Formula	Symmetry	Case	Theory	Remark	Result	experiment
bare TiN(100)	-	reaction Mo(PhEt)2 → Mo(PhEt)* + PhEt* (Mo(PhEt)2 = bis(ethylbenzene)molybdenum) at a full inhibitor layer of acetylacetone (enol) (bound by Hacac → C5H7O2* + ½ H2; 3.4 per nm²), less one molecule per cell,, 1.78 nm² cell, gas at 10 Pa	transition-state theory on r²SCAN+rVV10	not checked against measurements; from a constrained structure, not a true saddle; its electronic state is in doubt; the final products' energy is unknown; with estimated vibrations	log10 of the net rate per site in s⁻¹, ignoring competing reactions (150 °C) -57.3; log10 of the net rate per site in s⁻¹, ignoring competing reactions (250 °C) -46.7; log10 of the net rate per site in s⁻¹, ignoring competing reactions (350 °C) -39.4	-
bare Ru(0001)	-	reaction [C2H3O2]* + Hf(OtBu)4 → OtBu* + [C2H3O2]Hf(OtBu)3* (Hf(OtBu)4 = tetrakis(tert-butoxo)hafnium) at a full inhibitor layer of acetic acid (bound by AcOH → C2H3O2* + ½ H2; 7.6 per nm²), less one molecule per cell,, 1.57 nm² cell, gas at 10 Pa	transition-state theory on rev-vdW-DF2//r²SCAN+rVV10	not checked against measurements; from a constrained structure, not a true saddle; its electronic state is in doubt; the final products' energy is unknown; with estimated vibrations	log10 of the net rate per site in s⁻¹, ignoring competing reactions (150 °C) -60.3; log10 of the net rate per site in s⁻¹, ignoring competing reactions (250 °C) -49.8; log10 of the net rate per site in s⁻¹, ignoring competing reactions (350 °C) -42.6	-
In1 P1	F-43m	Zr_In at the ISF on the (111) plane, +1 charge state, referenced to the corresponding bulk site on the energetically favored side of the polar fault	r²SCAN (VASP)	not checked against measurements; uncertain by about 0.005 eV from the potential step across the fault	site energy (0.4 Å from the fault's middle towards the cation face, in hexagonal stacking) -0.069 eV; site energy (3.0 Å from the fault's middle towards the anion face, in hexagonal stacking) -0.032 eV; site energy (3.9 Å from the fault's middle towards the cation face, in cubic stacking) -0.030 eV; site energy (10.7 Å from the fault's middle towards the cation face, in cubic stacking) 0.000 eV	-
Si	-	Fe at an interstitial site	DD-RSH-CAM	a lower state may be missing; a less sure level; may be too deep; less sure for a partly filled d or f shell; this method missed its lab check	transition level above valence band (+1/0) 0.99 eV; transition level below conduction band (+1/0) 0.09 eV	Si (Fd-3m): defect level above the valence band 0.4 eV (single crystal, for Fe, interstitial, donor), defect level below the conduction band 0.78873 eV (single crystal, for Fe, donor, neutral interstitial Fe, 0/+, lowest of three series (Fe+ core in ground level), transmission and photothermal ionization)
O vacancy at the 180° domain wall on (010) in polar orthorhombic (Pca2₁) HfO2	-	tetragonal order parameter of opposite sign on the two sides, polar layers in registry, local Pbca stacking, charge q = 0, defect at (0.25, 0.25, 0.25) referred to the nonpolar parent cell, O site (CN 4), 53 Å² of wall per defect, wall moves by O shifting across the cation plane	LDA on r²SCAN+rVV10 geometries	not checked against measurements	barrier for the wall to step through the defect (easier direction) 0.864 eV; barrier for the wall to step through the defect (harder direction) 0.875 eV; highest overall climb for the wall to pass the defect (easier direction) 0.864 eV; highest overall climb for the wall to pass the defect (harder direction) 0.875 eV; barrier for the same area of wall without the defect 0.840 eV	-
gaseous GeCl3(NHtBu)⁺	-	doublet, cation of: (tert-butylamino)trichlorogermane	ωB97X-D3(BJ)	the ion is at best metastable	Ge-Cl distance (center to ligand) 2.086 Å; Ge-N distance 1.933 Å; smallest Cl-Ge-Cl angle 113 degrees; largest Cl-Ge-Cl angle 114 degrees; smallest Cl-Ge-N angle 101 degrees; largest Cl-Ge-N angle 106 degrees	-
amorphous InGaZnO4 (a-InGaZnO4)	-	O atom (of a hydroxyl; neighbours In at 2.10 Å (which has 5 O), Ga at 2.22 Å (5 O), In at 2.28 Å (7 O); H at 1.011 Å; 1.01 Å from the defect) at interstitial H (charge -1; as a hydroxyl; nearest metals In at 2.4 Å, Zn at 2.5 Å, Ga at 2.6 Å, Zn at 2.9 Å and In at 3.0 Å)	r²SCAN ΔSCF	a learned potential made the glass; the structure isn't a minimum in HSE06; it may ionize in a larger cell; metals trap two of the electrons, and in HSE06 such forms are almost never as stable as charge +1; without the cell's charged background, about 0.2 eV higher per unit of positive charge	core-level O 1s binding-energy shift (relative to its element's mean in the defect-free film) 0.52 eV	-
(431) twin boundary in C11b MoSi2	-	-	LAK + Landauer transport	the same calculation in r2SCAN missed its lab check on pure metals' clean boundaries; sensitive to the cell, as the crystal has few channels	specific resistance 16.4 fΩ m²; mean electron reflection probability 63.3 %; Landauer conductance per area 0.03852 ×10¹⁵ S/m²	-
H2SO4-mediated Si–O bond scission in the SiO2 model cluster SiF3-OSi(OH)3 in water	-	3 more waters included explicitly, 1 mol dm⁻³ etchant with its components already associated, proceeds associatively, not by the lowest path found	ωB97M-V/SMD//B3LYP-D4	this method missed its lab check; rough, as a constrained structure stands in for a saddle	Gibbs energy barrier at 25 °C (largest rise from the reactants or any minimum reached first) 60.0 kJ/mol	-
near-interfacial V_O in an amorphous HfO2/InGaZnO4 bilayer, both layers amorphous	-	2.6 Å into the amorphous InGaZnO4 from interface 2, total charge 0, reaction: the O vacancy + H2 → 2 H on its cations	r²SCAN+rVV10 + transition-state theory with a kT/h prefactor	one path at one site in one model; not checked against measurements	log10 of the zero-point-corrected forward rate per second (at 125 °C) 8.0; log10 of the zero-point-corrected forward rate per second (at 400 °C) 10.2; log10 of the zero-point-corrected reverse rate per second (at 125 °C) 0.0; log10 of the zero-point-corrected reverse rate per second (at 400 °C) 5.5	-
surface reaction Si2H6_ads → SiH3SiH2_ads + H_ads on single-crystal Mo(111)	-	-	r²SCAN+rVV10//rev-vdW-DF2	the same calculation in rev-vdW-DF2 missed its lab check; it probably has a faster way to split	activation barrier from the adsorbed reactant 0.06 eV; energy of the transition state relative to the gas-phase reactant -2.24 eV	-
two-atom system of uncharged He and Pd in free space	-	lowest state found, positive when the dipole vector (− to +) points toward Pd	scalar-relativistic r²SCAN	-	dipole moment (0.3 Å apart) 1.24 D; dipole moment (0.35 Å apart) 1.39 D; dipole moment (0.4 Å apart) 1.53 D; dipole moment (0.45 Å apart) 1.65 D; dipole moment (0.5 Å apart) 1.76 D; dipole moment (0.6 Å apart) 1.91 D	-